Simulation summary

Calculations on InWO2 (space group R-3m) with DFT (PBEsol) (remark: doubtful) yield a mean magnitude of the group velocity on the Fermi surface of 6.530 10⁵ m/s.